First-principles data

Within r2SCAN meta-GGA, orthorhombic Nb8Ge (space group Fmmm, #69) is found to have a width of hyperbolic range of 0.00 eV and a mean interband ε2 from 800 to 2500 nm of 81.
Within r2SCAN meta-GGA, orthorhombic YIn4 (space group Imma, #74) is found to have a width of hyperbolic range of 0.00 eV and a mean interband ε2 from 800 to 2500 nm of 79.
tetragonal CaLaMg (space group I4mm, #107) was studied in r2SCAN meta-GGA, where its width of hyperbolic range equals 0.00 eV and its mean interband ε2 from 800 to 2500 nm equals 45.
Within r2SCAN meta-GGA, orthorhombic Hf4Ni3Rh (space group Pmm2, #25) is found to have a width of hyperbolic range of 0.00 eV and a mean interband ε2 from 800 to 2500 nm of 44.
La4Pt3Ga (space group Pmm2) was studied in r2SCAN meta-GGA, where its width of hyperbolic range equals 0.00 eV and its mean interband ε2 from 800 to 2500 nm equals 36.
tetragonal CaPdPtAl2 (space group P4/nmm, #129) was studied in r2SCAN meta-GGA, where its width of hyperbolic range equals 0.00 eV and its mean interband ε2 from 800 to 2500 nm equals 48.
rhombohedral BaHf4Se8 (space group R-3m, #166) was studied in r2SCAN+rVV10, where its width of hyperbolic range equals 0.93 eV and its mean interband ε2 from 800 to 2500 nm equals 0.51.
Ba2CuAsP (space group Pmmn) was studied in r2SCAN+rVV10, where its width of hyperbolic range equals 0.39 eV and its mean interband ε2 from 800 to 2500 nm equals 5.9.
Within r2SCAN meta-GGA, tetragonal YCu4Zn8 (space group I4/mmm, #139) is found to have a width of hyperbolic range of 0.00 eV and a mean interband ε2 from 800 to 2500 nm of 52.
Within r2SCAN meta-GGA, orthorhombic VMo4Rh5 (space group Pmmm, #47) is found to have a width of hyperbolic range of 0.00 eV and a mean interband ε2 from 800 to 2500 nm of 40.
orthorhombic ScPdAg (space group Cmcm, #63) was studied in r2SCAN meta-GGA, where its width of hyperbolic range equals 0.00 eV and its mean interband ε2 from 800 to 2500 nm equals 27.
rhombohedral Mg3Pd4Bi (space group R-3m, #166) was studied in r2SCAN meta-GGA, where its width of hyperbolic range equals 0.00 eV and its mean interband ε2 from 800 to 2500 nm equals 39.